Simulation summary

clean W(110), reaction [C2H5O]* + MoF6 → F* + [C2H5O]MoF5* at a full inhibitor layer of ethanol (bound by EtOH → C2H5O* + ½ H2; 6.7 per nm²), less one molecule per cell,, slab cell with a surface area of 1.48 nm²
functional: rev-vdW-DF2//r2SCAN+rVV10
remark: not checked against measurements; other bonds change too; the reference layer relaxed to a lower form; the top is only an upper limit; the top may be a constrained point on the way into the layer
apparent activation energy relative to the separated reactants: -0.43 eV

bare TiN(100) surface, reaction [C6H6N]* + Ru(cymene)(chd) → [C6H6N]Ru(cymene)* + chd (Ru(cymene)(chd) = (1,3-cyclohexadiene)(p-cymene)ruthenium) at a full inhibitor layer of aniline (bound by aniline → C6H6N* + ½ H2; 4.5 per nm²), less one molecule per cell,, slab cell with a surface area of 1.78 nm²
functional: rev-vdW-DF2//r2SCAN+rVV10
remark: not checked against measurements; a spectator ligand has slipped on or left its metal; an unconfirmed saddle
apparent activation energy relative to the separated reactants: 1.98 eV

a-HfO₂ slab with 6.7 surface OH per nm², reaction O-H* + Hf(MeCp)2Me2 → O-Hf(MeCp)Me2* + MeCpH (Hf(MeCp)2Me2 = dimethylbis(methylcyclopentadienyl)hafnium) at a full inhibitor layer of acetylacetone (enol) (bound by Hacac + OH* → C5H7O2* + H2O; 3.3 per nm²), less one molecule per cell,, slab cell with a surface area of 1.19 nm²
functional: r2SCAN+rVV10
remark: not checked against measurements; from a constrained structure, not a true saddle; one patch of a glass that a learned potential made
apparent activation energy relative to the separated reactants: 3.18 eV
surface reaction barrier starting from the adsorbed state: 3.88 eV
change in transition-state energy on inhibition, inhibited minus uninhibited, most favourable site on each surface: 3.23 eV

clean Mo(110), reaction Ta(NtBu)(NMe2)3 → C10H26N4Ta* + H* (by C-H scission; Ta(NtBu)(NMe2)3 = (tert-butylimido)tris(dimethylamido)tantalum) at a full inhibitor layer of butanethiol (bound by BuSH → C4H9S* + ½ H2; 5.9 per nm²), less one molecule per cell,, slab cell with a surface area of 1.54 nm²
functional: optB88-vdW//r2SCAN+rVV10
remark: not checked against measurements; from a constrained structure, not a true saddle
apparent activation energy relative to the separated reactants: 2.89 eV
change in transition-state energy on inhibition, inhibited minus uninhibited, most favourable site on each surface: 5.74 eV